Calculations on Tl2BiGaO4 (Pmn21) with r2SCAN+rVV10 shifted to the HSE06 gap yield a n (E ∥ a, λ = 589 nm) of 2.63, an index of refraction for b-polarized light (589 nm) of 2.41 and a real part of the refractive index for E ∥ c at 589 nm of 2.46.